| Compound | Symmetry | Case | Theory | Result |
|---|---|---|---|---|
| W2SSe3 | Pmn21 | - | r²SCAN+D3(BJ) | distance from S to its farthest first-shell neighbor 2.414 Å |
| ordered Ge₂.₅Si₀.₅N₄ | I4̄ | +2.25% shear deformation between [100] and [001] | GGA-PBE | average distance from each atom to its closest neighbor 1.818 Å; minimum distance from Ge to its nearest neighbors 1.843 Å; distance from Ge to its farthest first-shell neighbor 1.888 Å |